Simulation summary

Calculations on Co4TaGe4 (space group C2/m) with DFT (r2SCAN) yield a ΔE_f of 0.11 eV atom⁻¹.